Simulation summary

Task: estimate the r²SCAN result for Y₂LaGe₄ in Immm.
Answer: shear modulus of elasticity 35.1 GPa, elastic modulus (E) 91.2 GPa, Poisson's coefficient ν 0.30, crystal density 6.22 g/cc, bulk modulus of elasticity 75.6 GPa and universal anisotropy 4.5

Task: estimate the r²SCAN result for CuHoSi in P6₃/mmc.
Answer: shear modulus of elasticity 63.9 GPa, elastic modulus (E) 159 GPa, Poisson's coefficient ν 0.25, crystal density 7.82 g/cc, bulk modulus of elasticity 99.6 GPa and universal anisotropy 0.68

Task: estimate the r²SCAN result for Co₃FeLa₂ in Cmcm.
Answer: shear modulus of elasticity 27.5 GPa, elastic modulus (E) 72.7 GPa, Poisson's coefficient ν 0.32, crystal density 8.06 g/cc, bulk modulus of elasticity 67.7 GPa and universal anisotropy 0.65

Q: What does r²SCAN give for Y3Au2Ga3 in Cmcm?
A: The shear modulus of elasticity is 51.2 GPa, the elastic modulus (E) is 129 GPa, the Poisson's coefficient ν is 0.26, the crystal density is 8.43 g/cc, the bulk modulus of elasticity is 91.0 GPa and the universal anisotropy is 0.05.

Q: What does r²SCAN give for Zn₅Hf₄Sc in P4/mmm?
A: The shear modulus of elasticity is 52.3 GPa, the elastic modulus (E) is 136 GPa, the Poisson's coefficient ν is 0.30, the crystal density is 10.1 g/cc, the bulk modulus of elasticity is 115 GPa and the universal anisotropy is 2.1.

Task: estimate the r²SCAN result for Ru₃CoSc₂ in R3̄m.
Answer: shear modulus of elasticity 53.9 GPa, elastic modulus (E) 147 GPa, Poisson's coefficient ν 0.37, crystal density 8.05 g/cc, bulk modulus of elasticity 183 GPa and universal anisotropy 1.2

Task: estimate the r²SCAN result for Zn₂Rh₂LaB in P4/mmm.
Answer: shear modulus of elasticity 81.1 GPa, elastic modulus (E) 202 GPa, Poisson's coefficient ν 0.25, crystal density 8.21 g/cc, bulk modulus of elasticity 131 GPa and universal anisotropy 0.34

Task: estimate the r²SCAN result for CoLa₂Si₃ in P6/mmm.
Answer: shear modulus of elasticity 67.4 GPa, elastic modulus (E) 160 GPa, Poisson's coefficient ν 0.19, crystal density 5.53 g/cc, bulk modulus of elasticity 84.1 GPa and universal anisotropy 0.12

Task: estimate the r²SCAN result for CoRh2Ga3 in P4/mmm.
Answer: shear modulus of elasticity 84.6 GPa, elastic modulus (E) 222 GPa, Poisson's coefficient ν 0.31, crystal density 10.1 g/cc, bulk modulus of elasticity 196 GPa and universal anisotropy 0.15

Q: What does r²SCAN give for Hf2Co4Ga3 in C2/m?
A: The shear modulus of elasticity is 71.1 GPa, the elastic modulus (E) is 184 GPa, the Poisson's coefficient ν is 0.29, the crystal density is 10.6 g/cc, the bulk modulus of elasticity is 148 GPa and the universal anisotropy is 0.66.

Q: What does r2SCAN+rVV10 give for In₂CuAgTe₄ in I4̄2m?
A: The shear modulus of elasticity is 17.3 GPa, the elastic modulus (E) is 46.4 GPa, the Poisson's coefficient ν is 0.34, the crystal density is 6.00 g/cc, the bulk modulus of elasticity is 48.8 GPa and the universal anisotropy is 0.92.

Q: What does r2SCAN+rVV10 give for Y₃La₃CaSe₈ in R3̄m?
A: The shear modulus of elasticity is 38.3 GPa, the elastic modulus (E) is 96.8 GPa, the Poisson's coefficient ν is 0.27, the crystal density is 5.51 g/cc, the bulk modulus of elasticity is 68.9 GPa and the universal anisotropy is 1.7.

Task: estimate the r2SCAN+U result for Fe₃SbP₆O₂₄ in R3.
Answer: shear modulus of elasticity 32.0 GPa, elastic modulus (E) 76.3 GPa, Poisson's coefficient ν 0.19, crystal density 3.17 g/cc, bulk modulus of elasticity 41.1 GPa and universal anisotropy 0.38

Q: What does r²SCAN give for Zr₂Te in C2/m?
A: The shear modulus of elasticity is 33.0 GPa, the elastic modulus (E) is 89.4 GPa, the Poisson's coefficient ν is 0.35, the crystal density is 7.34 g/cc, the bulk modulus of elasticity is 101 GPa and the universal anisotropy is 3.4.

Task: estimate the r²SCAN result for ZnCuY₄ in P4/mmm.
Answer: shear modulus of elasticity 32.4 GPa, elastic modulus (E) 81.2 GPa, Poisson's coefficient ν 0.25, crystal density 5.23 g/cc, bulk modulus of elasticity 54.6 GPa and universal anisotropy 0.25

Task: estimate the r²SCAN result for Al₂PtSrSi in I4mm.
Answer: shear modulus of elasticity 52.2 GPa, elastic modulus (E) 132 GPa, Poisson's coefficient ν 0.26, crystal density 6.17 g/cc, bulk modulus of elasticity 92.8 GPa and universal anisotropy 0.15